theta-Al₂O₃, fluorine atom occupying an oxygen lattice site complexed with a magnesium atom occupying an aluminum lattice site, charge +1, spin 1/2, on the O site with 3 Al at a mean 1.83 Å and the Al site with 6 O at a mean 1.93 Å, about C1 symmetry, nucleus: O with 3 Al at 1.77 to 1.87 Å, 2.63 Å from the atom with the most spin | HSE06 (remark: HSE06, which gave the structure, may spread the hole too far) | ¹⁷O isotropic hyperfine coupling constant -10.4 MHz | anisotropic part b of the ¹⁷O hyperfine interaction (A∥ = a_iso + 2b) -10.4 MHz | e²qQ/h for ¹⁷O 3.82 MHz | quadrupole asymmetry parameter 0.38 | Voronoi spin population of the atom 0.058 electrons | local s-channel spin population (PAW-sphere projection) 0.002 electrons
monoclinic HfO₂, magnesium atom occupying a hafnium lattice site complexed with a tungsten atom occupying a hafnium lattice site, charge -2, spin 1, about C1 symmetry, nucleus: O with 2 Hf at 2.04 to 2.09 Å and 1 W at 2.06 Å, 2.06 Å from the atom with the most spin | r2SCAN on HSE06 geometries (remark: in a test radical the isotropic part was over 25% off the all-electron value) | ¹⁷O isotropic hyperfine coupling constant -2.37 MHz | anisotropic part b of the ¹⁷O hyperfine interaction (A∥ = a_iso + 2b) -2.66 MHz